Simulation summary

When the (10-10) surface of Y3NiIn5 (P-62m) (19.1 Å film) is calculated with HSE06 (remark: doubtful: it includes the strain energy of another functional's geometry), the specific surface energy is 1.02 J/m2.
When HfZr3Zn2In5 (Pm, no. 6) is calculated with PET-OMat-S (machine-learned potential), the modulus of rigidity (Hill average) is 48.61 GPa, the VRH-averaged elastic modulus E is 123.0 GPa, the Γ-point frequency of the computational cell's topmost phonon branch is 209.0 cm-1, the formation energy referenced to the P2/m phases of Zr4Zn2In5 and Hf4Zn2In5 is -1.128 meV/atom, the polycrystalline Poisson's ratio ν (Hill average) is 0.265 and the longitudinal wave velocity of the polycrystalline aggregate is 4.292 km s⁻¹.